First-principles data

| crystal | case | method | remark | result |
|---|---|---|---|---|
| H-covered Si(110) | reaction SiCl2(g) + H* → SiHCl2* (insertion in a surface bond) at a surface Si atom, 1.25 nm² cell | HSE06-D3(BJ)//r²SCAN+rVV10 | not checked against measurements | E_ads of the unreacted molecule (negative = bound) -0.65 eV; reaction energy ΔE, separated reactants → product -2.05 eV |
| amorphous SiO₂ surface bearing 4.1 OH per square nanometre | etch step (*O)SiF3 + HF(g) → *OH + SiF4(g) (HF breaking the last Si-O back bond; once the site has reacted with 1 HF), initial first coordination shell of one Si: F at 1.56, 1.57, 1.57 Å and O at 1.59 Å, in-plane cell area 1.45 nm² | ωB97M-V//r²SCAN+rVV10 with a CCSD(T) cluster correction | not checked against measurements; one patch of a glass that a learned potential made; one site of one small amorphous model; the surface is metastable, as it has a lower form | adsorption energy E_ads prior to reaction, with negative values for exothermic adsorption -0.67 eV; E_rxn, isolated reactants to isolated products 0.00 eV; energy of the adsorbed product state with respect to the separated reactants -0.35 eV; energy to desorb the gaseous product 0.35 eV |